Task: estimate the SOGGA result for a (10-10) slab of Zr3Pt2PdZn3 (P-62m, hexagonal) (6.2 Å film).
Answer: E_vac − EF 3.80 eV

Task: estimate the SOGGA result for a (010) slab of TaCo (Cmcm, orthorhombic) (12.4 Å film).
Answer: E_vac − EF 3.91 eV

Task: estimate the DFT (PBEsol) result for a (10-10) slab of Co2In3 (P-3m1, trigonal) (11.3 Å film).
Answer: E_vac − EF 4.38 eV

Q: What does DFT (r2SCAN) give for a (100) slab of ZrPd2Cu (Pmmn, orthorhombic) (9.1 Å film)?
A: The E_vac − EF is 4.35 eV.

Q: What does DFT-LDA give for a (100) slab of MgNi2P2 (I4/mmm, tetragonal) (11.5 Å film)?
A: The E_vac − EF is 4.66 eV.

Task: estimate the N12 result for a (101) slab of HfPd4Zn5 (P4/mmm, tetragonal) (12.1 Å film).
Answer: E_vac − EF 3.96 eV

Task: estimate the DFT (PBEsol) result for a (100) slab of Zr2RhAu6 (C2/m, monoclinic) (12.0 Å film).
Answer: E_vac − EF 4.63 eV

Task: estimate the DFT (r2SCAN) result for a (11-20) slab of CaLa2P (R-3m, rhombohedral) (4.0 Å film).
Answer: E_vac − EF 2.44 eV

Task: estimate the DFT (r2SCAN) result for a (010) slab of AuAg5Zn6 (Cmmm, orthorhombic) (6.6 Å film) (remark: doubtful: the k-mesh, or the interpolation on it, may be too coarse).
Answer: E_vac − EF 4.57 eV

Task: estimate the DFT (r2SCAN) result for the (100) surface of MoFeRhNi (I-4m2) (3.6 Å film) (remark: doubtful).
Answer: E_vac − EF 4.68 eV

Q: What does DFT (r2SCAN) give for a (100) slab of NpCu2Ge2 (I4/mmm, tetragonal) (8.0 Å film)?
A: The E_vac − EF is 4.07 eV.

Q: What does BLYP give for a (001) slab of Sc2Ti2CBi2 (about 15 Å thick (on the ordered crystal's own axes), with La for the outermost Sc)?
A: The E_vac − EF is 0.91 eV.

Task: estimate the DFT (r2SCAN) result for a (001) slab of MgIn2 (C2/c, monoclinic) (13.7 Å film).
Answer: E_vac − EF 3.96 eV

Q: What does DFT (PBEsol) give for a (110) slab of Ti3Cu2 (I4/mmm, tetragonal) (6.5 Å film)?
A: The E_vac − EF is 4.37 eV.

Q: What does optB86b-vdW give for a (001) slab of bct tin (I4/mmm, tetragonal) (21.9 Å film)?
A: The E_vac − EF is 4.15 eV.
In the lab, Sn (γ, hexagonal) shows a work function of 4.28 eV (above about 200 C transition, photoelectric).

Task: estimate the DFT (PBEsol) result for a (110) slab of TmHg (Pm-3m, cubic) (7.8 Å film).
Answer: E_vac − EF 3.33 eV